Compound  Space group  System  Method  Remark  Result
triclinic Al4Te3SeAt4  P1  -  DD-PBE0  -  calculated electronic band gap 2.35 eV
orthorhombic In2ScN3  Imm2  -  r2SCAN  -  lowest zone-center optical phonon frequency (negative if imaginary) 108.7 cm⁻¹; average lattice thermal conductivity at room temperature 50.80 W/m·K; Tr(κL)/3 at room temperature with zero isotopic mass variance 51.08 W/m·K
tetragonal Cr2YGeSi  I4mm  -  HSE12s  not the ground state; doubtful  V/N 18.4 Å^3/atom
monoclinic Cu3In2YO6  C2/m  -  r2SCAN  -  conduction-band effective mass 0.61 m0
Y3GaAl2N6  P3m1  -  r2SCAN  -  lowest zone-center optical phonon frequency (negative if imaginary) 40.56 cm⁻¹
rhombohedral Cu2LaMg  R-3m  -  PBEsol  -  c-axis resistivity scaling figure of merit (ρ0λ) 23.39 10⁻¹⁶ Ω m²
tetragonal PbHgS2  P-4m2  at 0.5 gigapascals  PBE0+SOC  without LO-TO splitting  highest-frequency Γ mode without LO–TO splitting 262 cm⁻¹
InB3P3Sb  R3m  -  PET-OMAD-S (machine-learned potential)  without LO-TO splitting  highest-frequency Γ mode without LO–TO splitting 747 cm⁻¹
trigonal Mo2WS5Te  P3m1  -  SevenNet-l3i5+D3(BJ) (machine-learned potential)  without LO-TO splitting  highest-frequency Γ mode without LO–TO splitting 448 cm⁻¹
monoclinic Al3GaAs2Sb2  Cm  -  PET-OMAD-S (machine-learned potential)  -  G_Hill 31.19 GPa; VRH-averaged elastic modulus E 78.88 GPa; Hill-averaged Poisson ratio 0.265; Vickers hardness (empirical model) 4.709 GPa; longitudinal sound velocity vl (polycrystalline) 4.716 km/s; transverse wave speed cT in a polycrystalline solid 2.668 km/s
monoclinic MoW  C2/m  -  r2SCAN  -  average nearest-neighbor distance at the 14-coordinate W site 2.918 Å
monoclinic Pt2HfS6  C2/m  -  SCAN+rVV10  -  V/N 20.3 Å^3/atom
trigonal Al2Ta3Ti3C4  P3m1  -  PET-MAD-S 1.6 (machine-learned potential)  -  E_form -0.83 eV atom⁻¹
tetragonal BiTi2Sc2Sb  I4mm  -  PET-OMat-S (machine-learned potential)  -  V/N 21.7 Å^3/atom
cubic N2H8AtCl  F-43m  -  HSE06  -  calculated electronic band gap 4.61 eV
rhombohedral Ga2Al2ScN5  R3m  -  HSE06  -  calculated electronic band gap 3.67 eV